First-principles data

r2SCAN+rVV10//rev-vdW-DF2 gives the reaction Rh(hfac)(CO)2* + O* → Rh(CF3C(O)CC(CF3)O)(CO)2* + OH* on Rh(211) precovered with 5.6 O per nm² (1.78 nm² cell, hfac: hexafluoroacetylacetonate) (remark: the same calculation in rev-vdW-DF2 missed its lab check on clean surfaces' barriers; the slab's lower magnetic state isn't used; it binds differently on the clean surface; the clean surface's cell may differ in width) an energy of the transition state less that on the clean surface, both relative to the gas of 2.60 eV.